Computed values

zinc molybdate in #88; r2SCAN; D_calc: 5.549 g/cm^3; nearest-neighbor distance averaged over all atoms: 1.827 angstrom; length of lattice vector a: 4.789 angstrom; average distance from Zn to its 8 nearest neighbors: 2.317 angstrom [measured: ZnMoO4 (P-1): density = 4.34 g/cm³]
Mo2O2I7Br in #1; rVV10; D_calc: 5.436 g/cm^3; nearest-neighbor distance averaged over all atoms: 2.449 angstrom; length of lattice vector a: 7.160 angstrom; lattice parameter b: 7.206 angstrom; unit cell dimension c: 7.602 angstrom; avg. NN distance at the Mo site (2 neighbors): 1.900 angstrom
cinnabar (mercury sulfide); r²SCAN+D3(BJ) (remark: doubtful); D_calc: 7.998 g/cm^3; length of lattice vector a: 4.185 angstrom [measured: density = 8.09 g/cm³ (red, 298 K), a = 4.14, c = 9.49 Å (cinnabar)]
ZrZnBi in #139; r2SCAN; D_calc: 8.883 g/cm^3; nearest-neighbor distance averaged over all atoms: 2.911 angstrom; length of lattice vector a: 4.376 angstrom; unit cell dimension c: 14.28 angstrom; avg. NN distance at the Zr site (12 neighbors): 3.066 angstrom
Li3Sc3Ag3AlGa2 in Imm2; r2SCAN; D_calc: 5.387 g/cm^3; nearest-neighbor distance averaged over all atoms: 2.762 angstrom; length of lattice vector a: 4.543 angstrom; lattice parameter b: 13.63 angstrom; unit cell dimension c: 6.427 angstrom; average distance from Al to its 8 nearest neighbors: 2.781 angstrom
Mg3BeH4F4 in #5; r2SCAN; D_calc: 1.225 g/cm^3; nearest-neighbor distance averaged over all atoms: 1.681 angstrom; length of lattice vector a: 7.562 angstrom; lattice parameter b: 7.645 angstrom; unit cell dimension c: 7.601 angstrom; angle β between the conventional lattice vectors a and c: 92.26 deg
In2SnTe in #122; r2SCAN; D_calc: 5.406 g/cm^3; nearest-neighbor distance averaged over all atoms: 2.837 angstrom; length of lattice vector a: 6.606 angstrom; unit cell dimension c: 13.40 angstrom; avg. NN distance at the Te site (4 neighbors): 2.955 angstrom
ScTiP2 in #166; r2SCAN; D_calc: 3.790 g/cm^3; nearest-neighbor distance averaged over all atoms: 2.545 angstrom; length of lattice vector a: 3.622 angstrom; unit cell dimension c: 17.91 angstrom; avg. NN distance at the Ti site (6 neighbors): 2.520 angstrom
CuYGeS4 in #82; PBEsol; D_calc: 4.121 g/cm^3; nearest-neighbor distance averaged over all atoms: 2.307 angstrom; length of lattice vector a: 6.296 angstrom; unit cell dimension c: 7.183 angstrom; avg. NN distance at the Y site (4 neighbors): 2.751 angstrom
VIrPb in #216; r2SCAN; D_calc: 12.80 g/cm^3; nearest-neighbor distance averaged over all atoms: 2.667 angstrom; length of lattice vector a: 6.160 angstrom; avg. NN distance at the Pb site (4 neighbors): 2.667 angstrom
Ag2Pt3Zn in #123; r2SCAN; D_calc: 15.47 g/cm^3; nearest-neighbor distance averaged over all atoms: 2.724 angstrom; length of lattice vector a: 2.815 angstrom; unit cell dimension c: 11.73 angstrom; avg. NN distance at the Pt site (12 neighbors): 2.800 angstrom
TaCdI4 in #12; r²SCAN+D3(BJ) (remark: doubtful: the cells may be in different spin or electronic states, so their differences needn't come from the stated change); D_calc: 6.537 g/cm^3; nearest-neighbor distance averaged over all atoms: 2.837 angstrom; avg. NN distance at the Ta site (6 neighbors): 2.814 angstrom
K5AgO2S in P4/mmm; PBEsol; D_calc: 2.506 g/cm^3; nearest-neighbor distance averaged over all atoms: 2.486 angstrom; length of lattice vector a: 5.181 angstrom; unit cell dimension c: 9.072 angstrom; avg. NN distance at the Ag site (2 neighbors): 1.994 angstrom
VO3 in #182; r2SCAN; D_calc: 3.666 g/cm^3; nearest-neighbor distance averaged over all atoms: 1.843 angstrom; length of lattice vector a: 4.892 angstrom; unit cell dimension c: 4.325 angstrom; avg. NN distance at the V site (6 neighbors): 1.843 angstrom
BeNa2SiSe4 in #82; r2SCAN; D_calc: 3.527 g/cm^3; nearest-neighbor distance averaged over all atoms: 2.414 angstrom; length of lattice vector a: 6.499 angstrom; unit cell dimension c: 8.894 angstrom; average distance from Na to its 4 nearest neighbors: 2.905 angstrom
NiAu3 in #194; r2SCAN; D_calc: 17.05 g/cm^3; nearest-neighbor distance averaged over all atoms: 2.766 angstrom; length of lattice vector a: 5.613 angstrom; unit cell dimension c: 4.638 angstrom; closest interatomic contact involving gold: 2.752 angstrom
KAgF2 in #166; r2SCAN; D_calc: 3.647 g/cm^3; nearest-neighbor distance averaged over all atoms: 2.176 angstrom; length of lattice vector a: 3.745 angstrom; unit cell dimension c: 20.80 angstrom; avg. NN distance at the Ag site (2 neighbors): 2.037 angstrom
CdHgSe2 in R3m; r2SCAN; D_calc: 6.696 g/cm^3; nearest-neighbor distance averaged over all atoms: 2.664 angstrom; length of lattice vector a: 4.357 angstrom; unit cell dimension c: 42.62 angstrom; avg. NN distance at the Se site (4 neighbors): 2.667 angstrom
Sc2InAlN4 in #160; r2SCAN; D_calc: 5.470 g/cm^3; nearest-neighbor distance averaged over all atoms: 2.193 angstrom; length of lattice vector a: 3.140 angstrom; unit cell dimension c: 30.69 angstrom; avg. NN distance at the Al site (6 neighbors): 2.127 angstrom
SnGeTi2O6 in #6; r²SCAN+rVV10; D_calc: 4.626 g/cm^3; nearest-neighbor distance averaged over all atoms: 1.859 angstrom; length of lattice vector a: 6.182 angstrom; lattice parameter b: 3.583 angstrom; unit cell dimension c: 6.740 angstrom; angle β between the conventional lattice vectors a and c: 112.9 deg
SrCa3Cu2 in #99; r2SCAN; D_calc: 3.083 g/cm^3; nearest-neighbor distance averaged over all atoms: 3.113 angstrom; length of lattice vector a: 3.667 angstrom; unit cell dimension c: 13.41 angstrom; avg. NN distance at the Cu site (8 neighbors): 3.127 angstrom
HfMn4Zn in #216; r2SCAN; D_calc: 10.09 g/cm^3; nearest-neighbor distance averaged over all atoms: 2.504 angstrom; length of lattice vector a: 6.733 angstrom; average distance from Mn to its 6 nearest neighbors: 2.380 angstrom
TaNb3S8 in R3m; r²SCAN+D3(BJ); D_calc: 5.088 g/cm^3; nearest-neighbor distance averaged over all atoms: 2.455 angstrom; length of lattice vector a: 6.667 angstrom; unit cell dimension c: 18.21 angstrom; avg. NN distance at the Ta site (6 neighbors): 2.462 angstrom
MgCu2SnTe3Se in #8; r2SCAN; D_calc: 5.348 g/cm^3; nearest-neighbor distance averaged over all atoms: 2.535 angstrom; length of lattice vector a: 8.658 angstrom; lattice parameter b: 8.665 angstrom; unit cell dimension c: 7.427 angstrom; angle β between the conventional lattice vectors a and c: 125.3 deg